Calculated properties

r²SCAN gives CaAgIn<sub>6</sub> (P4/mmm) a DOS at the Fermi level of 0.33 per eV per atom.
r²SCAN predicts that Fe<sub>5</sub>Ni<sub>6</sub>Ga (Immm) has a DOS at the Fermi level of 0.56 per eV per atom.